Sr2PdO4 in Cmmm was studied in vdW-DF3-opt1 (remark: without LO-TO splitting), where its highest-frequency Γ mode without LO–TO splitting equals 489 cm^-1.
Within DFT-PBEsol, TiO2 in I-4 (fixed GeO2 cell) (remark: without LO-TO splitting) is found to have a highest-frequency Γ mode without LO–TO splitting of 946 cm^-1. When unstrained TiO2 (rutile, P42/mnm) is measured, the highest zone-centre phonon is 826 cm⁻¹ (single crystal, B2g mode).
AuB in I4/mmm (on the lattice of PtB) was studied in SevenNet-l3i5 (machine-learned potential) (remark: without LO-TO splitting), where its highest-frequency Γ mode without LO–TO splitting equals 943 cm^-1.
Within DFT (LDA), H2SO4 in C2/c (remark: without LO-TO splitting) is found to have a highest-frequency Γ mode without LO–TO splitting of 2410 cm^-1.
InAlB2N4 in I-42m was studied in DFT (r2SCAN) (remark: without LO-TO splitting), where its highest-frequency Γ mode without LO–TO splitting equals 903 cm^-1.
Within MACE-MPA-0 (machine-learned potential), Al9AgMoW in P312 (remark: without LO-TO splitting) is found to have a highest-frequency Γ mode without LO–TO splitting of 313 cm^-1.
Within PET-OMat-S (machine-learned potential), AgPd5Si in P4/mmm (remark: without LO-TO splitting) is found to have a highest-frequency Γ mode without LO–TO splitting of 325 cm^-1.
TlRu2Sc3 in P4/mmm was studied in DFT (r2SCAN) (remark: without LO-TO splitting), where its highest-frequency Γ mode without LO–TO splitting equals 308 cm^-1.
Sn3Si in Pmma was studied in DFT (LDA) (remark: without LO-TO splitting), where its highest-frequency Γ mode without LO–TO splitting equals 335 cm^-1.
Within BEEF-vdW, PdTa in P4/mmm (remark: without LO-TO splitting) is found to have a highest-frequency Γ mode without LO–TO splitting of 173 cm^-1.
Cd2STe in Pmn21 (pressurized to 0.5 GPa) was studied in hybrid DFT (HSE06) (remark: without LO-TO splitting), where its highest-frequency Γ mode without LO–TO splitting equals 271 cm^-1.
SnGe4Si in Imm2 (at 1.5 GPa) was studied in DFT-PBEsol (remark: without LO-TO splitting), where its highest-frequency Γ mode without LO–TO splitting equals 369 cm^-1.
Within r²SCAN+D3(BJ)-ATM, RhSrKF6 in P312 (remark: without LO-TO splitting) is found to have a highest-frequency Γ mode without LO–TO splitting of 532 cm^-1.
PbSnZn2Sb4 in I-4 (pressurized to 6 GPa) was studied in DFT-PBEsol (remark: without LO-TO splitting), where its highest-frequency Γ mode without LO–TO splitting equals 244 cm^-1.
In2Ti2N in R-3m was studied in DFT-PBEsol (remark: without LO-TO splitting), where its highest-frequency Γ mode without LO–TO splitting equals 591 cm^-1.
Nb3Ti2Mo in Amm2 was studied in PET-OMat-S (machine-learned potential) (remark: without LO-TO splitting), where its highest-frequency Γ mode without LO–TO splitting equals 212 cm^-1.